formula  symmetry  case  theory  remark  E_seg per Ag atom (bulk → relaxed cleavage surface, negative values weaken cohesion) [eV]  relaxed (W_sep − W_sep,pure)/W_sep,pure [%]
Ir  Fm-3m  (111) cleavage through a layer of substitutional Ag on Ir sites, 3.91 Ag atoms/nm² (1 per 4 primitive surface cells), charge-neutral supercell, cleaved between atomic layers 2.22 Å apart  r2SCAN+rVV10 on r2SCAN geometries  the same calculation in r2SCAN missed its lab check  -1.21  -12.8